Simulation summary

## mercury(I) iodide (HgI) [F-43m, No. 216], at 0.5 GPa
DFT-PBEsol results
remark: doubtful: it includes the strain energy of another functional's geometry
enthalpy relative to the I4/mmm phase: 349.5 meV per atom

## indium monosulfide (InS) [F-43m, No. 216], at 1.5 GPa
RPA@r2SCAN results
enthalpy relative to the I4/mmm phase: 472.0 meV per atom

## BaPd2As2 [C2/m], at 3 GPa
LAK results
remark: doubtful: it includes the strain energy of another functional's geometry
enthalpy relative to the I4/mmm phase: -17.04 meV per atom